* La3Ni2Cu3 in Cmcm, No. 63: r2SCAN+rVV10 K0 69 GPa